Calculated properties

r²SCAN+rVV10 gives Sr3PbSe4 (strontium lead selenide) [I-43m] a volume per atom of 30.2 Å³/atom. r²SCAN+rVV10 gives the (0001) surface of Al2CrTe4 (aluminum chromium telluride) [P-3m1] a vacuum work function of 3.53 eV. r2SCAN predicts that tin ditelluride (SnTe2) [Pa-3] has a magnetization M of 0.00 Bohr magnetons per atom. r2SCAN gives Li4MgGa2SnO8(0 0 1) [P43] a surface energy per unit area of 0.91 J/m^2. r2SCAN predicts that MnSn2V8WO28 [P-1] has a formation energy per atom of -2.35 eV atom⁻¹. r2SCAN predicts that ScAu2Al intermetallic [Fm-3m] has a volume per atom of 17.6 Å³/atom. r2SCAN gives TaIrSn intermetallic [P42/mmc] a formation energy per atom of -0.30 eV atom⁻¹. r2SCAN predicts that Ti2Co3Si (titanium cobalt silicide) [P63/mmc] has a bulk modulus of 214 GPa. r2SCAN gives CrFeCo4Si2 (chromium iron cobalt silicide) [P4/mmm] a formation energy per atom of -0.38 eV atom⁻¹. r2SCAN gives the (11-20) surface of CaSmAlSiO6 [R3] a surface energy per unit area of 1.64 J/m^2. r2SCAN predicts that CaPdAl6 [P4/mmm] has a formation energy per atom of -0.41 eV atom⁻¹. r2SCAN predicts that Sc3BiN (scandium bismuth nitride) [Cmcm] has a shear modulus of 51 GPa and a Young's modulus of 128 GPa. r2SCAN predicts that Sc3B2CHF [P3m1] has a formation energy per atom of -1.31 eV atom⁻¹. Experimentally, ZnSnP2 (chalcopyrite, I-42d) has a band gap of 1.45 eV (300 K, direct, undoped). HSE06 predicts that ZnSnP2 [C2] has a calculated VBM–CBM gap of 1.19 eV. r2SCAN gives ThMg2Ni9 [R-3m] a calculated density of 8.43 g/cm^3, a formation energy with respect to competing phases of 3 meV/atom, an atomisation energy per atom of 4.53 eV atom⁻¹ and a DOS at E_F of 0.75 per eV per atom. r2SCAN predicts that K3IrO4 (potassium iridium oxide) [I4/mmm] has a calculated lowest direct bandgap of 0.34 eV. r²SCAN+rVV10 gives La3SnN [Pm-3m] a magnetization M of 0.00 Bohr magnetons per atom. r2SCAN gives ZrW2O6 (zirconium tungsten oxide) [P21/c] a calculated density of 8.76 g/cm^3, a formation energy with respect to competing phases of 42 meV/atom, an atomisation energy per atom of 6.90 eV atom⁻¹ and a DOS at E_F of 0.11 per eV per atom. r2SCAN predicts that LiSrYMg3N4 [C2/m] has a calculated density of 3.94 g/cm^3, a formation energy with respect to competing phases of 85 meV/atom and an atomisation energy per atom of 4.15 eV atom⁻¹. r2SCAN predicts that Li2ZnNi3O8 (lithium zinc nickel oxide) [P213] has a shear modulus of 67 GPa and a Young's modulus of 176 GPa. r2SCAN gives Ca3CdZnAs2S2 [R3m] a high-frequency dielectric constant ε_∞ (r2SCAN) of 7.31. r2SCAN gives GaTh2Hf3N3 (gallium thorium hafnium nitride) [Cmcm] a magnetization M of 0.00 Bohr magnetons per atom. r2SCAN gives CsTb7Ni4Cu12Si14Bi2 [P4/mmm] a shear modulus of 54 GPa and a Young's modulus of 134 GPa. r²SCAN+rVV10 predicts that the (1 1 1) surface of NaPtGa2 intermetallic [Pnma] has a vacuum work function of 3.68 eV.